First-principles data

crystalline Mo3Be–amorphous ZrO2 interface, interfacial oxygen 7 nm⁻²; r²SCAN (remark: a learned potential made the glass); workfunction of the detached gate metal 5.197 eV; work of separation with slabs frozen at the interface geometry 2.304 J m-2
Hf3Zr–amorphous HfSiO4 interface; r²SCAN (remark: a learned potential made the glass); workfunction of the detached gate metal 3.340 eV; work of separation with slabs frozen at the interface geometry 3.386 J m-2
crystalline RhRu on amorphous ZrO2; r²SCAN (remark: a learned potential made the glass); workfunction of the detached gate metal 5.099 eV; work of separation with slabs frozen at the interface geometry 1.498 J m-2
Mo3W–amorphous HfO2 interface; r²SCAN (remark: a learned potential made the glass); workfunction of the detached gate metal 3.979 eV; work of separation with slabs frozen at the interface geometry 2.534 J m-2